Calculations on the (10-11) surface of Pt2Sn5 [R-3m] (11.7 Å film) with r²SCAN+SOC (remark: doubtful: it includes the strain energy of another functional's geometry) yield a surface energy σ of 0.5 J m⁻². Calculations on the (101) surface of La3Ti2N6 [I4/mmm] (7.7 Å film) with r2SCAN yield a density of electronic states g(E) within roughly 0.2 eV on either side of the Fermi level of 0.261 states/eV per atom. Calculations on Hf5BN4 [I4/m] with optB88-vdW yield a density of electronic states g(E) within roughly 0.4 eV on either side of the Fermi level of 0.253 states/eV per atom. Calculations on the (110) facet of Ir2PdGa3 [P4/mmm] (4.1 Å film) with HISS yield a density of electronic states g(E) within roughly 0.2 eV on either side of the Fermi level of 0.603 states/eV per atom. With r²SCAN+D3(BJ), we obtain for a 2D slab of SiBiTe3 [R-3] (1 layer) a hole conductivity effective mass (directional harmonic mean) of 0.816 m_0. With rVV10, we obtain for a neutral Cl vacancy defect in ZrCl2I2 [P2/c] (30-atom cell) a cell spin magnetic moment of 1 Bohr magnetons and a maximum spin magnetic moment on a single atom of 0.346 Bohr magnetons. With HSE06, we obtain for a substitutional Au impurity at the Co site (site 2 of 2) in ordered Hf1.5Zr1.5Co2Si3 [Amm2] (1 in 12) a density of electronic states g(E) within roughly 0.4 eV on either side of the Fermi level of 0.449 states/eV per atom. Calculations on a 2D slab of ordered HfS0.5Se1.5 [Pmn21] (1 layer) with HISS yield a CBM effective mass of 0.35 m_0. Calculations on a 2D slab of GaSF with HISS (remark: doubtful) yield a conduction band minimum below the vacuum level of 2.9 eV. With HSE06, we obtain for the neutral H interstitial in WPd4 [R-3m] (35-atom cell, from the pure elements) (remark: doubtful: it includes the strain energy of another functional's geometry) a defect formation enthalpy ΔH_f of -0.3 eV. With HSE06, we obtain for a substitutional O impurity at the F site (5-fold site) in Fr4TlF5 [I4] (1 in 15) a ΔE_sub of 3.9 eV. With HSE06, we obtain for a neutral Fe vacancy in FeCo3PtNi3 [R-3m] (32-atom cell) a density of electronic states g(E) within roughly 0.4 eV on either side of the Fermi level of 0.314 states/eV per atom, a degree of spin polarisation around E_F of -41.40 % and a maximum spin magnetic moment on a single atom of 3.366 Bohr magnetons.